## BrNZr [R-3m], interstitial N, in the growth that favours it most
r2SCAN+rVV10 with HSE06 band edges results
remark: further charges may be stable
ΔEf(q = +1) with the Fermi energy at the VBM: 3.32 eV
ΔEf(q = 0) with the Fermi energy at the VBM: 4.39 eV
ΔEf(q = -1) with the Fermi energy at the VBM: 5.35 eV
ΔEf(q = -2) with the Fermi energy at the VBM: 7.98 eV
ΔEf(q = -3) with the Fermi energy at the VBM: 9.51 eV

## GeN4SiZn2 [I-4], O replacing N, in equilibrium with the phases into which the crystal would decompose
r2SCAN with HSE06 band edges results
remark: further charges may be stable
ΔEf(q = +1) with the Fermi energy at the VBM: -1.76 eV
ΔEf(q = -1) with the Fermi energy at the VBM: 5.96 eV

## rock-salt RbH [Fm-3m], interstitial Cu, in the growth that favours it most
r2SCAN+rVV10 with HSE06 band edges results
ΔEf(q = +3) with the Fermi energy at the VBM: -1.59 eV
ΔEf(q = +2) with the Fermi energy at the VBM: -1.49 eV
ΔEf(q = +1) with the Fermi energy at the VBM: -1.12 eV
ΔEf(q = 0) with the Fermi energy at the VBM: 2.67 eV
ΔEf(q = -1) with the Fermi energy at the VBM: 6.57 eV

## HgMg2S3 [Fdd2], Hg on the Mg site, site 16b at 0.0 0.17 0.5, in the growth that favours it most
r2SCAN with HSE06 band edges results
remark: further charges may be stable
ΔEf(q = +2) with the Fermi energy at the VBM: -0.23 eV
ΔEf(q = 0) with the Fermi energy at the VBM: 0.09 eV